Calculated properties

With r²SCAN, we obtain for Y on Al's site next to interstitial H in alpha-Al2O3 in R-3c (in its lowest form at each charge) (remark: not checked against measurements) a lowest principal value of the elastic dipole (positive if it expands the crystal) (charge +1, Fermi level at the valence band top) of 22.7 eV, a middle principal value of the elastic dipole (positive if it expands the crystal) (charge +1, Fermi level at the valence band top) of 25.0 eV and a highest principal value of the elastic dipole (positive if it expands the crystal) (charge +1, Fermi level at the valence band top) of 29.6 eV.

With HSE, we obtain for the F$_\text{i}$-C$_\text{i}$ complex in 4H-SiC in #186 (most favourable atomic arrangement for each defect charge) (remark: not checked against measurements) a lowest principal value of the elastic dipole (positive if it expands the crystal) (charge -2, Fermi level at the valence band top) of 21.3 eV, a middle principal value of the elastic dipole (positive if it expands the crystal) (charge -2, Fermi level at the valence band top) of 24.4 eV and a highest principal value of the elastic dipole (positive if it expands the crystal) (charge -2, Fermi level at the valence band top) of 32.1 eV.

With HSE, we obtain for the point defect Ga$_\text{i}$ in hexagonal GeO$_{2}$ (lowest-energy state along the hop path) (remark: a rival form or path lies close; not checked against measurements) a lowest principal value of the elastic dipole (positive if it expands the crystal) (charge +3, Fermi level at the valence band top) of -0.8 eV, a middle principal value of the elastic dipole (positive if it expands the crystal) (charge +3, Fermi level at the valence band top) of -0.8 eV and a highest principal value of the elastic dipole (positive if it expands the crystal) (charge +3, Fermi level at the valence band top) of 1.6 eV.

Calculations on the N$_\text{P}$-Mg$_\text{Ga}$ complex in zinc-blende GaP in #216 (most favourable atomic arrangement for each defect charge) with HSE (remark: not checked against measurements) yield a lowest principal value of the elastic dipole (positive if it expands the crystal) (charge -1, Fermi level at the valence band top) of -10.0 eV, a middle principal value of the elastic dipole (positive if it expands the crystal) (charge -1, Fermi level at the valence band top) of -10.0 eV and a highest principal value of the elastic dipole (positive if it expands the crystal) (charge -1, Fermi level at the valence band top) of -7.3 eV.

Calculations on the W$_\text{Hf}$-S$_\text{O}$ complex in baddeleyite-type HfO$_{2}$ (most favourable atomic arrangement for each defect charge) with HSE (remark: the supercell may bias an open shell's anisotropy; not checked against measurements) yield a lowest principal value of the elastic dipole (positive if it expands the crystal) (charge +1, Fermi level at the valence band top) of 6.1 eV, a middle principal value of the elastic dipole (positive if it expands the crystal) (charge +1, Fermi level at the valence band top) of 12.0 eV and a highest principal value of the elastic dipole (positive if it expands the crystal) (charge +1, Fermi level at the valence band top) of 22.2 eV.

Calculations on the Sr$_\text{Hf}$-Sc$_\text{Hf}$ complex in ordered Hf$_{0.5}$Zr$_{0.5}$O$_{2}$ in #7 (ordered alloy, ground-state structure in each charge state) with HSE (remark: the pair may not be bound; not checked against measurements) yield a lowest principal value of the elastic dipole (positive if it expands the crystal) (charge -3, Fermi level at the valence band top) of 13.5 eV, a middle principal value of the elastic dipole (positive if it expands the crystal) (charge -3, Fermi level at the valence band top) of 24.2 eV and a highest principal value of the elastic dipole (positive if it expands the crystal) (charge -3, Fermi level at the valence band top) of 30.6 eV.

With HSE, we obtain for the Hf$_\text{Al}$-B$_\text{Al}$ complex in wurtzite AlN (most favourable atomic arrangement for each defect charge) (remark: the spin is unsure; not checked against measurements) a lowest principal value of the elastic dipole (positive if it expands the crystal) (charge -1, Fermi level at the valence band top) of -3.8 eV, a middle principal value of the elastic dipole (positive if it expands the crystal) (charge -1, Fermi level at the valence band top) of 8.3 eV and a highest principal value of the elastic dipole (positive if it expands the crystal) (charge -1, Fermi level at the valence band top) of 19.1 eV.

With r²SCAN, we obtain for the S$_\text{Si}$-Pt$_\text{Si}$ complex in diamond cubic Si (most favourable atomic arrangement for each defect charge) a lowest principal value of the elastic dipole (positive if it expands the crystal) (charge +2, Fermi level at the valence band top) of -7.8 eV, a middle principal value of the elastic dipole (positive if it expands the crystal) (charge +2, Fermi level at the valence band top) of -7.8 eV and a highest principal value of the elastic dipole (positive if it expands the crystal) (charge +2, Fermi level at the valence band top) of 9.9 eV.

With DD-r²SCAN, we obtain for the Zn$_\text{Ga}$-Li$_\text{Ga}$ complex in wurtzite GaN (most favourable atomic arrangement for each defect charge) (remark: the pair may not be bound; not checked against measurements) a lowest principal value of the elastic dipole (positive if it expands the crystal) (charge -2, Fermi level at the valence band top) of 3.0 eV, a middle principal value of the elastic dipole (positive if it expands the crystal) (charge -2, Fermi level at the valence band top) of 4.9 eV and a highest principal value of the elastic dipole (positive if it expands the crystal) (charge -2, Fermi level at the valence band top) of 8.8 eV.